[GW (G0W0 from LDA)] RbBr2I [P4/mmm]: computed band gap = 2.4 eV
[MACE-MPA-0 (machine-learned potential)] BaAl2TiO6 [P4/mmm]: G_VRH = 81.09 GPa, Young's modulus (Voigt–Reuss–Hill average) = 210.1 GPa, C11 = 279.5 GPa, C12 = 154.0 GPa, C13 = 96.03 GPa, C33 = 292.2 GPa